Computed values

## hydroxylated (101) face of α-cristobalite SiO2 with 4.9 OH nm⁻² present as single silanols, band of the rock of CH3 bonded to C (the 2nd highest in wavenumber of 4 such; 4 modes per cell) at the reacting site after the step O-H* + Mo(NtBu)2(NMe2)2 → O-Mo(NtBu)2(NMe2)* + HNMe2, 1.6 nm² supercell
r²SCAN+rVV10 results
remark: such values missed their lab check in r2SCAN+rVV10; the product may have lower forms
harmonic wavenumber (intensity-weighted mean): 1040 cm-1
harmonic wavenumber with D in place of H: 828 cm-1